Simulation summary

antimony(0001)/lead fluoride (110) (fluorite type) by r2SCAN+rVV10 => metal–substrate distance 3.33 Å
nickel monoaluminide (110)/lanthanum scandate (010) (orthorhombic perovskite type) by r2SCAN+rVV10 => metal–substrate distance 1.96 Å
platinum disulfide/molybdenum trioxide vdW heterojunction by r2SCAN+rVV10 (remark: unreliable, as it has next to no gap) => d_int 2.869 Å, interface dipole -0.027 eV
gold(111)/sodium fluoride (001) (rock salt type) by r2SCAN+rVV10 => metal–substrate distance 2.99 Å
cobalt(0001)/lithium aluminate (100) (γ-LiAlO2 type) by r2SCAN+rVV10 => metal–substrate distance 1.99 Å
lead(111)/Sr-terminated SrVO₃(001) (cubic perovskite type) by r2SCAN+rVV10 => metal–substrate distance 3.38 Å
Pt₃Sn(111)/lanthanum oxychloride (001) (matlockite type) by r2SCAN+rVV10 => metal–substrate distance 2.98 Å
bismuth(0001)/potassium bromide (001) (rock salt type) by r2SCAN+rVV10 => metal–substrate distance 3.48 Å
tin(100)/alumina(100) (β-gallia structure) by r2SCAN+rVV10 => metal–substrate distance 3.27 Å
Tl(0001) on KBr(110) (rock salt structure) by r2SCAN+rVV10 => metal–substrate distance 3.20 Å
Pt₃Sn(111)/lanthanum oxybromide (001) (matlockite type) by r2SCAN+rVV10 => metal–substrate distance 3.14 Å
lead(001)/calcium fluoride (110) (fluorite type) by r2SCAN+rVV10 => metal–substrate distance 3.02 Å
rhenium(0001)/lithium aluminate (100) (γ-LiAlO2 type) by r2SCAN+rVV10 => metal–substrate distance 2.09 Å
antimony(01-12)/ML zirconium nitride chloride contact by r2SCAN+rVV10 => interlayer spacing at the contact 3.378 Å, vacuum level (VL) shift due to the added sheet 0.573 eV
gold(111)/lanthanum oxybromide (001) (matlockite type) by r2SCAN+rVV10 => metal–substrate distance 3.15 Å
antimony(0001)/alumina(100) (β-gallia structure) by r2SCAN+rVV10 => metal–substrate distance 3.24 Å
nickel(111)/lanthanum scandate (010) (orthorhombic perovskite type) by r2SCAN+rVV10 => metal–substrate distance 1.54 Å
scandium(10-10)/ML titanium trisulfide contact by r2SCAN+rVV10 (remark: the sheet didn't stay whole) => interlayer spacing at the contact 1.485 Å
palladium(111)/silica(111) (α-cristobalite structure) by r2SCAN+rVV10 => metal–substrate distance 2.57 Å
Sb(0001) on Ga2O3(100) (β-gallia structure) by r2SCAN+rVV10 => metal–substrate distance 3.03 Å
antimony(01-12)/ML tin disulfide contact by r2SCAN+rVV10 => interlayer spacing at the contact 3.154 Å, vacuum level (VL) shift due to the added sheet 0.922 eV
In(101) on Sr-ended SrMoO3(001) (cubic perovskite structure) by r2SCAN+rVV10 => metal–substrate distance 3.14 Å
bismuth(0001)/lithium chloride (001) (rock salt type) by r2SCAN+rVV10 => metal–substrate distance 3.34 Å
ruthenium(0001)/lithium aluminate (100) (γ-LiAlO2 type) by r2SCAN+rVV10 => metal–substrate distance 1.99 Å